DFT-PBEsol gives hcp copper (remark: doubtful) a theoretical density of 9.316 g/cm^3. When Cu (fcc, Fm-3m) is measured, the density is 8.9 g/cm³.
DFT-PBEsol predicts that bcc indium has a theoretical density of 7.472 g/cm^3, a mean NN distance of 3.212 Å, a unit-cell parameter a of 3.709 Å and an average distance from the In site to its 8 nearest neighbors of 3.212 Å. In experiments on In (distorted ccp, I4/mmm), the density is 7.31 g/cm³.
DFT-PBE gives Ba2ZrTiO6 in Amm2 a theoretical density of 5.890 g/cm^3, a mean NN distance of 2.137 Å, a unit-cell parameter a of 8.151 Å, a cell length b of 5.916 Å, a unit-cell edge length c of 5.961 Å and an average distance from the Ba site to its 5 nearest neighbors of 2.873 Å.
DFT-PBEsol gives TiTaSi in Pnma a theoretical density of 8.935 g/cm^3, a mean NN distance of 2.567 Å, a unit-cell parameter a of 6.711 Å, a cell length b of 3.420 Å, a unit-cell edge length c of 8.319 Å and an average distance from the Ti site to its 9 nearest neighbors of 2.819 Å.
DFT-PBE gives Zn3As2 in Ia-3 (-2% biaxial strain in the (001) plane) a theoretical density of 5.521 g/cm^3, a mean NN distance of 2.475 Å, a shortest bond length from As to its first coordination sphere of 2.462 Å, a largest As–ligand distance in the first coordination shell of 2.564 Å and a relative change in the (001) interplanar spacing of 2.166 %. Experimentally, unstrained Zn3As2 (α, I41cd) has a density of 5.578 g/cm³.
DFT-PBEsol gives indium monotelluride in P6_3/mmc a theoretical density of 5.565 g/cm^3, a mean NN distance of 3.030 Å, a unit-cell parameter a of 5.251 Å, a unit-cell edge length c of 6.060 Å and a shortest interatomic distance involving In of 3.030 Å. In the lab, InTe (I4/mcm) shows a density of 6.29 g/cm³ (298 K).
DFT-PBEsol gives face-centered cubic tungsten a theoretical density of 19.07 g/cm^3, a mean NN distance of 2.829 Å, a unit-cell parameter a of 4.000 Å and an average distance from the W site to its 12 nearest neighbors of 2.829 Å. As measured, W (bcc, Im-3m) has a density of 19.25 g/cm³ (293 K, X-ray diffraction). As measured, W (γ (fcc, A1), Fm-3m) has a = 4.13 Å (film, 298 K).
DFT-PBEsol predicts that Hf3NbN2 in Amm2 has a theoretical density of 12.48 g/cm^3, a mean NN distance of 2.174 Å, a unit-cell parameter a of 3.190 Å, a cell length b of 7.478 Å, a unit-cell edge length c of 7.324 Å and an average distance from the Nb site to its 3 nearest neighbors of 2.167 Å.
DFT-PBE predicts that B2 nickel monoaluminide in Pm-3m has a theoretical density of 5.876 g/cm^3, a mean NN distance of 2.505 Å, a unit-cell parameter a of 2.893 Å and an average distance from the Ni site to its 8 nearest neighbors of 2.505 Å. Measurements on it find a density of 5.9 g/cm³ (B2, approximate) and a = 2.887 Å (298 K).
DFT-PBE gives ScTa in Pmmn a theoretical density of 9.115 g/cm^3, a mean NN distance of 3.015 Å, a unit-cell parameter a of 3.022 Å, a cell length b of 4.921 Å, a unit-cell edge length c of 5.535 Å and an average distance from the Sc site to its 12 nearest neighbors of 3.095 Å.
DFT-PBE predicts that ordered Al0.6Ga0.4N in R-3m has a theoretical density of 5.387 g/cm^3, a mean NN distance of 2.067 Å, a unit-cell parameter a of 2.935 Å, a unit-cell edge length c of 36.01 Å and an average distance from the Al site to its 6 nearest neighbors of 2.055 Å.
DFT-PBEsol gives Ti2ScBiO6 in R3 a theoretical density of 6.485 g/cm^3, a mean NN distance of 2.039 Å, a unit-cell parameter a of 5.515 Å, a unit-cell edge length c of 13.00 Å and an average distance from the Ti site to its 6 nearest neighbors of 2.023 Å.